O DB with two Hf back bonds near the amorphous HfO<sub>2</sub>/monolayer WSe<sub>2</sub> interface, z = 1.4 Å into amorphous HfO<sub>2</sub>, with z = 0 at interface 2; TASK (remark: one site in one model; shallow levels aren't counted); energetically favoured defect charge q throughout the energy gap of single-layer WSe<sub>2</sub>: -1 e